Calculated properties

Compound  Space group  Case  Theory  Remark  Result
β-Ga2O3  C2/m  Ir on Ga's site, charge +1, spin 1/2, on the Ga site with 6 O at a mean 2.00 Å, about Cs symmetry, nucleus: Ir with 6 O at 1.95 to 2.04 Å, part of the defect and with the most spin  r²SCAN on HSE06 geometries  transition-metal guests' couplings missed their lab check; the orbital term is left out, and may be large; the isotropic part lacks core polarization; in a test radical the isotropic part was over 25% off the all-electron value  anisotropic ¹⁹³Ir hyperfine constant b (A∥ = a + 2b) -17.9 MHz
gaseous GeH2(SMe2)  -  name: (dimethyl sulfide)dihydridogermanium  binary-encounter-Bethe (BEB) theory on G0W0 levels//ωB97X-D3(BJ)  not checked against measurements  total ionization cross section at an incident electron energy of 8 eV 0.0242 Å²; total ionization cross section at an incident electron energy of 10 eV 0.793 Å²; total ionization cross section at an incident electron energy of 12 eV 2.03 Å²; total ionization cross section at an incident electron energy of 15 eV 4.04 Å²; total ionization cross section at an incident electron energy of 20 eV 7.65 Å²; total ionization cross section at an incident electron energy of 30 eV 12.3 Å²
hydroxylated (101) face of α-cristobalite SiO2 with 4.9 OH nm⁻² present as single silanols  -  band of the antisymmetric Si-O stretch of O bonded to two Si (one mode per cell) at the reacting site after the step O-H* + SiMe3(NMe2) → O-SiMe3* + HNMe2, 1.6 nm² surface cell  HSE06-D3(BJ)  such values missed their lab check in r2SCAN+rVV10; the product may have lower forms  harmonic frequency ω 1106 1/cm
zinc-blende GaAs  F-43m  Se on As's site next to a vacancy of As, net spin 1 μB at charge -1 and 0 μB at charge -2, in a metastable form at charge -1  HISS  one charge is never the lowest (negative U); the same atoms are lower as another defect; it has rearranged away from the named sites; such values missed their lab check  Eem^vert (e⁻ capture, initial q = -1) 0.75 eV; vertical electron photoionization energy of the defect in charge state -2 1.18 eV; Eem^vert (h⁺ capture, initial q = -2) 0.54 eV; vertical photoionization energy for hole emission from charge state -1 0.97 eV
gas-phase dissociation Pt(C2Me2)(CO)2⁺ → Pt(C2Me2)(CO)⁺ + CO  -  C2Me2: 2-butyne  ωB97M-V//ωB97X-D3(BJ)  not checked against measurements; far from the other functionals  fragmentation energy at 0 K 1.04 eV
surface reaction CH3CH2OH(ad) → CH3CHOH(ad) + H(ad) on ethylbenzene-modified Mo(110) (1.7 molecules nm⁻²)  -  1.75 nm² cell, PhEt: ethylbenzene  RPBE//rev-vdW-DF2  not checked against measurements; the search may have missed a lower arrangement of the layer  ΔE of reaction with adsorbates at infinite separation 0.08 eV
cobalt aluminide  Pm-3m, cubic  uniaxial strain ⊥ (100), zero transverse strain  r2SCAN  run without spin, though a magnetic state lies lower at the highest stress; past the first instability in r2SCAN  elastic strain energy per atom under a tensile strain of 66% 1519.4 meV atom⁻¹; elastic strain energy per atom under a tensile strain of 69% 1604.4 meV atom⁻¹
4H-silicon carbide  P63mc, hexagonal  complex formed by a gallium-on-silicon substitution and a carbon vacancy defect, 4H stacking, q = +1, on lattice sites C (4 × Si, d = 1.89 Å) and Si (4 × C, d = 1.89–1.90 Å)  r2SCAN  such values missed their lab check  average change in carbon 1s binding energy from its perfect-crystal value for 3 atoms 2.4 Å from the defect center (initial-state approximation) 0.15 eV; average change in carbon 1s binding energy from its perfect-crystal value for 4 atoms 3.2 Å from the defect center (initial-state approximation) 0.69 eV; average change in carbon 1s binding energy from its perfect-crystal value for 3 atoms 3.9 Å from the defect center (initial-state approximation) 0.68 eV
clean Ti(0001)  -  surface Ti atom (bonded to H and 9 Ti, and to 2 O and C of the adsorbate; 0.5 Å above the adsorbate-free surface's top heavy atom) beside reacted acetylacetone (enol) (split into C5H7O (on Ti), O (on Ti) and H (on Ti)), adsorbed at a surface density of 0.84 × 10¹⁴ per cm²  r²SCAN on r²SCAN+rVV10 geometries  other products may be lower  Bader atomic charge q(Ti) in the electronic ground state 1.20 e; final-state Bader charge of Ti, including the core-hole charge 0.71 e
amorphous In-Ga-Zn-O (In:Ga:Zn = 10:1:1)  -  H atom (neighbours In at 1.87 Å (which has 4 O), In at 2.00 Å (4 O); nearest O at 2.88 and 2.88 Å) at an O vacancy holding one H (charge +1; as H on metal; the missing O was bonded to 3 In and 1 Zn; nearest metals In at 2.2 Å, In at 2.3 Å, Zn at 2.7 Å, In at 2.7 Å and Zn at 3.6 Å)  HSE06 on r²SCAN geometries  such values missed their lab check, which had only other elements; a learned potential made the glass  nuclear quadrupole coupling constant C_Q of ²H 0.060 MHz; EFG asymmetry parameter η 0.16
near-interface H_i at the GaN(0001)/Al2SiO5 interface  -  2.3 Å inside the amorphous Al2SiO5 from interface 2, where it meets the N face (000-1) of GaN, charge +1 geometry bonded to 2 O, charge -1 geometry bonded to 1 Al  HISS  one site in one model; a metastable level in HSE06; the H stays a proton, with its electrons on the stack's own atoms; the same calculation in HSE06 missed its lab check  (0/-1) charge transition level above the VBM of GaN 1.37 eV
tetragonal (P42/nmc) HfO2 co-doped with 3.12 at.% Y and 3.12 at.% V (cation basis)  -  stress-free, Hf30YVO64 SQS supercell, one configuration  r²SCAN+rVV10  the tetragonal cell is distorted, and is tetragonal only on average  mean atomic charge of Y from Bader analysis 2.26 e; mean atomic charge of Hf from Bader analysis 2.74 e; mean atomic charge of V from Bader analysis 2.32 e; mean atomic charge of O from Bader analysis -1.35 e
the reaction TaI5* → TaI4* + I* on Si-terminated TaSi2(10-12) precovered with 6.5 I per nm²  -  1.53 nm² cell  rev-vdW-DF2  this method missed its lab check on clean surfaces' barriers; the surface itself rearranges; the search may have missed a lower arrangement of the layer; the barrier may be too low, as DFT didn't follow the whole path  transition-state energy relative to the gas-phase reactant 0.51 eV
lone Ag atom adsorbed on H-covered Ge(100)-2×1 (two H per dimer, one on each Ge atom)  -  -  HSE06+D3(BJ)//r²SCAN+rVV10  the same calculation in r2SCAN+rVV10 missed its lab check on metal adatoms; it lies within the top layers, so is no ordinary adatom  E_ads (vs. isolated atom, negative = bound) -1.033 eV
the reaction Si3H8* → SiH3SiHSiH3* + H* on Si-terminated C54-TiSi2(111) precovered with 15.4 F per nm²  -  1.36 nm² cell  RPBE//rev-vdW-DF2  the layer has a lower arrangement that the search missed; the surface itself rearranges; counts from the reactant's rearranged layer; the top may be too high, as its layer is in a higher form than the reactant's; may include a further rebuilding of the surface  transition-state energy relative to the gas-phase reactant 3.05 eV
the reaction CCHCH2O* + O* → CCHCHO* + OH* on Pt(111)  -  -  harmonic transition-state theory on optB88-vdW//rev-vdW-DF2  the same calculation in rev-vdW-DF2 missed its lab check on barriers  log10 k_fwd (s⁻¹ per site, unit coverages) at 200 °C 2.0; log10 k_fwd (s⁻¹ per site, unit coverages) at 300 °C 3.9; log10 k_fwd (s⁻¹ per site, unit coverages) at 400 °C 5.3; 300 °C reverse rate constant per site at unit coverages, log10(k/s⁻¹) -1.7
OCCH2CC(O)O* fragmentation step giving CH2CC(O)O* + CO* on an Ir(100) slab  -  -  rev-vdW-DF2  not checked against measurements  ΔE of reaction with adsorbates at infinite separation -0.79 eV
monoclinic (P21/c) ZrO2 with Ca on 3.12% of the cation sites and W on 3.12% of the cation sites  -  stress-free, one quasi-random Zr30CaWO64 cell  r²SCAN+rVV10  -  average Born effective charge of Ca 2.55 e; average Born effective charge of Zr 5.32 e; average Born effective charge of W 6.81 e; average Born effective charge of O -2.64 e
Si3N4/Al0.25Ga0.75N (polar faces)  -  Ga atom (bonded to 4 N at 1.84 to 1.97 Å; 1.8 Å from the defect's centre; 1.5 Å into the Al0.25Ga0.75N from the interface at the N face (000-1) of Al0.25Ga0.75N) at an N dangling bond (backed by three Ga) (charge -1; 1.0 Å into the Al0.25Ga0.75N from the interface at the N face (000-1) of Al0.25Ga0.75N) in a stack  PBEsol ΔSCF on HSE06 geometries  atoms' shifts narrowly missed their lab check; one small model of the interface  Ga 2p CLS vs. the mean BE in the defect-free Al0.25Ga0.75N interior -0.51 eV; initial-state Ga 2p CLS vs. the mean line of the defect-free Al0.25Ga0.75N interior -0.59 eV; Ga 2p CLS, final-state term (zero at the mean line inside defect-free Al0.25Ga0.75N) 0.08 eV
regular Si-Si bond with added NH near the interface of SiO2 on Si(001)  -  at a depth of 0.2 Å in amorphous SiO2 from interface 2  HSE06  one site in one model  net spin moment of the cell at charge +1 1 μ_B; max. Hirshfeld spin per atom (Si, q = +1) 0.26 μ_B
gas-phase reaction Al(GeH3)Cl2 → AlCl2 + GeH3  -  -  a collision-limit estimate on PBE0-D3(BJ)  not checked against measurements  upper bound on log10(k∞/s⁻¹) at 200 °C -13.1; upper bound on log10(k∞/s⁻¹) at 300 °C -7.7; upper bound on log10(k∞/s⁻¹) at 400 °C -4.0
osmium  P63/mmc, hexagonal  suspended (0001)-oriented film, 0.65 nm in thickness,, slab of 3 atomic layers, ordered O adlayer (7.7 atoms/nm²) on the top surface, 300 K, transport along [1-100]  PBEsol + non-self-consistent spin-orbit coupling on rescaled r²SCAN geometries  not checked against measurements  ballistic Landauer conductance per unit width at μ − EF = -0.2 eV 9.30 G₀/nm; ballistic Landauer conductance per unit width at μ − EF = -0.1 eV 8.88 G₀/nm; ballistic Landauer conductance per unit width at μ − EF = +0.1 eV 9.07 G₀/nm; ballistic Landauer conductance per unit width at μ − EF = +0.2 eV 8.73 G₀/nm
HfZrO4  Pc  C on O's site next to Si on Hf's site, polar orthorhombic phase, Hf and Zr in alternate (001) planes, charge +1, spin 1/2, on the O site with 2 Hf and 1 Zr at a mean 2.11 Å, about C1 symmetry, nucleus: Zr with 7 O at 2.09 to 2.26 Å, 3.12 Å from the atom with the most spin  PBEsol on HSE06 geometries  the isotropic part is numerically unsure by about 3 MHz; the isotropic part lacks core polarization  isotropic ⁹¹Zr HFCC -16.4 MHz
H-terminated 4H-SiC(11-20)  -  reaction Cl(g) + H* → HCl(g) (abstraction by a radical) at a surface Si atom, 1.07 nm² supercell  r²SCAN+rVV10  this method missed its lab check on barriers; a barrierless path may exist; a lower path may exist; other bonds change too  reaction barrier referenced to the starting point of the path 0.44 eV; ΔETS with reactants at infinite separation as reference -0.58 eV; ΔE‡_rev (adsorbed products) 0.54 eV; overall energy barrier including desorption (largest rise from any state to a later one) 0.44 eV
monoclinic zirconia  P21/c, monoclinic  carbon in an interstitial position, total magnetic moment 1 μB for q = -3 and 0 μB for q = -4, metastable configuration at q = -4  DD-r²SCAN  one charge is never the lowest (negative U); the same atoms are lower as another defect; the host also self-traps holes; such values missed their lab check  Eem^vert (h⁺ capture, initial q = -4) 3.23 eV; vertical photoionization energy for hole emission from charge state -3 5.94 eV
clean TiN(100)  -  N atom (in H3N2; bonded to H and N, and to Ti of the surface) of the adsorbed product of the step N2H4 → NHNH2* + H* (N2H4 dissociates at a bond to H), adsorbed at a surface density of 0.86 × 10¹⁴ per cm²  RPBE ΔSCF on r²SCAN+rVV10 geometries  its lab check passed, but had no case like this; the program warned about the relaxation's electronic state; the product may have lower forms  N 1s binding energy (referenced to the Fermi level, calibrated to one measured line) 398.18 eV; XPS chemical shift of N 1s from the substrate component 0.96 eV
molybdenum phosphide  P-6m2, hexagonal  scandium-on-molybdenum substitution  r2SCAN  -  QTAIM atomic charge q(Sc) 1.51 e; μ(Sc) 0 μ_B; relaxation volume ΔV_rel 6.3 Å^3; shortest Sc-P interatomic distance 2.53 angstrom; shortest Sc-Mo interatomic distance 3.18 angstrom
the reaction CH3OH* → CH3O* + H* on Ru(10-15) precovered with 0.6 cymene per nm²  -  1.69 nm² cell, cymene: p-cymene  harmonic transition-state theory on r²SCAN+rVV10//rev-vdW-DF2  the same calculation in rev-vdW-DF2 missed its lab check on clean surfaces' barriers; the search may have missed a lower arrangement of the layer; any barrier to entering the layer is left out  log10 of the probability of reaction per impinging gas molecule at 300 °C, provided the layer does not block it 0.0
single Ta atom on freestanding pristine monolayer PtSe2 in the 1T phase  -  -  r²SCAN+rVV10  this method missed its lab check; may not be converged; at its deepest site the atom has taken the place of one Pt, which it pushed off  binding energy at the most stable site, relative to the free atom (positive = bound) 7.39 eV; energy at the most stable site relative to bulk Ta 0.91 eV
clean InN(10-10)  -  reaction GaCl3(g) → GaCl2* + Cl* (dissociative adsorption; GaCl2 goes to the In atom and Cl to the N atom) at two top atoms that face each other across a trough (bare In and bare N), 1.61 nm² cell  transition-state theory on r²SCAN+rVV10  this method missed its lab check on barriers; a carrier lies partly on the slab's underside  common logarithm of the rate constant in s⁻¹ for the adsorbed reactant to cross the barrier at 400 °C -5.0; common logarithm of the rate constant in s⁻¹ for the adsorbed reactant to cross the barrier at 550 °C -1.6; common logarithm of the rate constant in s⁻¹ for the adsorbed reactant to cross the barrier at 700 °C 0.7
transition state 4 for HF2⁻-mediated Sn-O bond scission in Sn(OH)3-OSn(OH)3, a cluster model of SnO2, in aqueous solution  -  no further explicit waters, etchant at 1 mol/L, a path on which the metal first binds the new group; at this point: Sn-O breaks  ωB97M-V/SMD//B3LYP-D4  -  Wiberg bond index of the Sn–O bond to the leaving group 0.04; central Sn atomic charge (IAO) 2.04 e; charge of the departing O atom in the intrinsic atomic orbital basis -0.92 e
the gas-phase ligand exchange In(C2H5)Cl2 + Zn(C2H5)2 → In(C2H5)2Cl + Zn(C2H5)Cl  -  -  ωB97M-V//ωB97X-D3(BJ)  not checked against measurements  ΔH_rxn at 298 K -35.7 kJ mol⁻¹; reaction free energy ΔG at 100 °C and 1 bar -34.9 kJ mol⁻¹; reaction free energy ΔG at 200 °C and 1 bar -34.8 kJ mol⁻¹; reaction free energy ΔG at 300 °C and 1 bar -34.7 kJ mol⁻¹; reaction free energy ΔG at 400 °C and 1 bar -34.7 kJ mol⁻¹